1. amorphous InGaZnO$_4$ with 6.9 OH groups/nm², C atom (bonded to 3 H and Al; C-Al 2.00 Å; one of 2 alike) of intact adsorbed AlMe3, θ = 0.86 nm⁻²: HSE06 ΔSCF on r2SCAN+rVV10 geometries (remark: not checked against measurements; one small patch, and a learned potential made the glass; the surface is metastable, as it has a lower form; at best metastable, as a reacted form is lower) shift in C 1s binding energy from that of C bonded to 3 H and Al in gaseous trimethylaluminum (TMA) -1.56 eV